Mn2ScTaO6 (space group R3) by r²SCAN+U -> bulk modulus K 180 GPa
SrSnTe2 (space group #166) by HSE06 with spin-orbit coupling -> HSE06 direct–fundamental gap difference including SOC 0.00 eV, HSE06 band gap reduction due to spin-orbit coupling 0.18 eV
Mn8Fe6Si4Bi5 (space group Cmmm) by r²SCAN -> maximum local moment m_max 3.39 Bohr magnetons, volume magnetization μ_0M 1.26 T, absolute value of the spin polarization at E_F 40 %, min(E_non-FM) − E_FM 13 meV per magnetic atom
Zr2Ge2SbTe (space group #129) by r²SCAN -> ΔE_f -0.77 eV per atom
BaCuGa(010) (space group #12) by r²SCAN -> surface energy per unit area 0.61 J/m^2
TiTa2C3 (space group #164) by r²SCAN -> ΔE_f -0.83 eV per atom
Li2GeI2Br2 (space group #166) by HSE06+D3 -> magnetization M 0.00 μB per atom
CoPtGe2 (space group Pmn21) by r²SCAN -> crystallographic density D_x 11.19 g/cc, decomposition energy ΔE_d (compound minus competing phases) 39 meV/atom, cohesive energy of the solid 4.81 eV per atom, DOS at E_F 0.19 per eV per atom